DFT results

compound, case, method, remark, result
a-SiO₂ (4.1 OH/nm²), "reaction O-[C6H15Si]* + HfCp(NMe2)3 → O-Hf(C5H5)(NMe2)2* + [C6H15Si]NMe2 (HfCp(NMe2)3 = (cyclopentadienyl)tris(dimethylamido)hafnium) at a full inhibitor layer of butyl(dimethylamino)dimethylsilane (bound by SiMe2(nBu)(NMe2) + H* → SiC6H15* + C2H7N; 2.1 per nm²), less one molecule per cell,, supercell area of 1.45 nm²", r2SCAN+rVV10, not checked against measurements; one patch of a glass that a learned potential made; the slab has a lower form, reaction energy (from the separated reactants to the adsorbed products) -0.07 eV
bridged organosilica glass (SiCOH) with 25% CH₂ and 75% O bridges (simulated as Si₃₂C₁₆O₄₈H₃₂), "reaction Si-O + H2 → Si-H + H-O of one molecule with one Si-O bond, scissile bond of 1.63 Å chosen to give a low-energy transition structure, attacked Si center bearing 3 O and 1 C, departing O 2-fold coordinated by Si with a bond angle of 127°", r2SCAN+rVV10, this method missed its lab check on reaction energies; the glass is a bond-switching model, "reaction energy (from the free gas and the empty glass, negative if favourable) 1.68 eV"
"amorphous Si₃N₄, surface groups: 4.3 NH₂/nm² + 4.3 NH/nm²", "reaction [C5H9O2]* + MoO2Cl2 → Cl* + [C5H9O2]MoO2Cl at a full inhibitor layer of pivalic acid (bound by tBuCOOH + NH2* → C5H9O2* + NH3; 3.4 per nm²), supercell area of 1.16 nm²", optB88-vdW//r2SCAN+rVV10, not checked against measurements; its edge-sharing tetrahedra may be unusually reactive; one patch of a glass that a learned potential made; the by-product is still bonded; the slab has a lower form, reaction energy (from the separated reactants to an intermediate that still holds the by-product) 0.98 eV
reaction Ru(tmm)(CO)2* → Ru(tmm)(CO)* + CO* on Ru(10-15), tmm: trimethylenemethane, rev-vdW-DF2, this method puts whole depositions too far uphill, reaction energy (each species adsorbed separately) -0.38 eV
CH₃C(CH₃)(O)NC(CH₃)N* → CH₃C(CH₃)O* + CH₃C(N)N* on Cu(111), -, r2SCAN+rVV10//rev-vdW-DF2, not checked against measurements, reaction energy (each species adsorbed separately) 0.98 eV
dissociation of adsorbed AlH(CH₂CHCH₂) into adsorbed Al(CH₂CHCH₂) and H on the Al/Ir-terminated IrAl(110) surface, -, r2SCAN+rVV10//rev-vdW-DF2, this method puts whole depositions too far uphill, reaction energy (each species adsorbed separately) -0.13 eV
reaction CH2C* → CHC* + H* on Si-terminated ZrSi2(021) (axes c < a < b), -, RPBE//rev-vdW-DF2, not checked against measurements, reaction energy (each species adsorbed separately) 0.07 eV
CH₂CC(ads) → CHCC(ads) + H(ads) on the W(110) surface, -, RPBE//rev-vdW-DF2, not checked against measurements, reaction energy (each species adsorbed separately) -0.15 eV
bare TiN(100), "reaction Mo(cht)(CO)3 → Mo(cht)(CO)2* + CO* (Mo(cht)(CO)3 = tricarbonyl(cycloheptatriene)molybdenum) at a full inhibitor layer of acetic acid (bound by AcOH → C2H3O2* + ½ H2; 5.6 per nm²), less one molecule per cell,, 1.78 nm² cell", r2SCAN+rVV10, not checked against measurements, reaction energy (from the separated reactants to the adsorbed products) -0.28 eV
CH₂CC* + O* → CHCC* + OH* step on the (0001) surface of Co, -, r2SCAN+rVV10//rev-vdW-DF2, not checked against measurements, reaction energy (each species adsorbed separately) 0.22 eV
dissociation of adsorbed CH₂NH into adsorbed CHNH and H on the Al/Co-terminated CoAl(110) surface, -, optB88-vdW//rev-vdW-DF2, not checked against measurements, reaction energy (each species adsorbed separately) -0.50 eV
"Mo(110) surface reaction step MoOF₄(s) + BH₂(s) → MoOF₃(s) + BH₂F(s), with (s) denoting an adsorbed surface species", -, r2SCAN+rVV10//rev-vdW-DF2, this method puts whole depositions too far uphill, reaction energy (each species adsorbed separately) -0.16 eV